Simulation summary

When ScLa<sub>3</sub>As<sub>4</sub>Te<sub>4</sub> (#6) is calculated with CAM-B3LYP (remark: doubtful: it includes the strain energy of another functional's geometry), the energy of mixing from ScAsTe and LaAsTe in the Pnma structure is 22.67 meV/atom.
We ran DFT-r2SCAN on W<sub>2</sub>VNb (#216) and found that its density of states within about 0.4 eV of the Fermi level is 0.835 states/eV per atom.
When Al substituting for Pt (site 2 of 2) in RhPt4Cu7 (P-3m1) (25% Al) is calculated with WC, the density of states within about 0.4 eV of the Fermi level is 0.578 states/eV per atom.
When the V<sub>In</sub><sup>×</sup> defect (site 1 of 4) in Ga<sub>2</sub>In<sub>4</sub>P<sub>5</sub>As (#8) (36-atom cell) is calculated with AK13 (remark: doubtful: the moment doesn't fit the electron count, so bands are partly filled on this k-mesh), the net spin moment of the cell is 2.334 μB and the largest spin moment on one atom is 0.426 μB.
When SnNi<sub>2</sub>La<sub>2</sub> (#127) is calculated with DFT-PBEsol, the lowest optical phonon at the zone centre (negative if imaginary) is 35.67 cm⁻¹.
We ran TASK on Mo4CoGaS8 (F-43m) and found that its density of states within about 0.4 eV of the Fermi level is 0.304 states/eV per atom, its spin polarisation near the Fermi level is -83.20 % and its largest spin moment on one atom is 1.104 μB.
We ran TM on the (10-11) surface plane of LaC<sub>8</sub> (#191) (9.5 Å film) and found that its density of states within about 0.2 eV of the Fermi level is 0.267 states/eV per atom.
When AgPd<sub>8</sub>Te<sub>2</sub> (#12) is calculated with r2SCAN-L, the calculated band gap is 0.0 eV.
When the V<sub>Nb</sub><sup>×</sup> defect in Sn<sub>2</sub>Ni<sub>2</sub>NbY (#160) (24-atom cell, from the pure elements) is calculated with DFT-PBEsol, the defect formation energy is 3.3 eV.
When ScGeSe (#129) is calculated with DFT (LDA), the bulk modulus is 92 GPa.
When In<sub>2</sub>SbSe (#123) is calculated with BEEF-vdW, the calculated band gap is 0.0 eV.
When the (100) surface of WTi3C4 (I4/mmm) (8.6 Å film) is calculated with HSE12s, the calculated band gap is 0.0 eV.